{"formula": "α-manganese telluride", "xc": "PBE", "E_f [eV atom⁻¹]": -0.11, "observed": "formation enthalpy -26.6 kcal/mol (298 K, calorimetry)"}
{"formula": "ReFeBa2O6", "sg": "I4/mmm", "xc": "r²SCAN+U", "V/N [A^3/atom]": 13.4}
{"formula": "Lu2GeBr2", "sg": "R-3m", "xc": "r²SCAN+rVV10", "computed minimum direct band gap [eV]": 0.84}
{"formula": "CaCs2Cl4", "sg": "I4/mmm", "xc": "r²SCAN", "net spin moment [Bohr magnetons per atom]": 0.00}
{"formula": "InTl3Br6", "sg": "P21/c", "xc": "HSE06", "computed minimum direct band gap [eV]": 3.07}
{"formula": "Li7N2Cl", "sg": "R3m", "xc": "r²SCAN", "calculated density [g/cc]": 1.64, "energy above the convex hull of competing phases [meV/atom]": 53, "cohesive energy [eV atom⁻¹]": 2.92}
{"formula": "HgNaF4", "sg": "I-4m2", "xc": "r²SCAN", "net spin moment [Bohr magnetons per atom]": 0.00}
{"formula": "ThReO8P", "sg": "I-4m2", "xc": "HSE06", "computed minimum direct band gap [eV]": 3.76}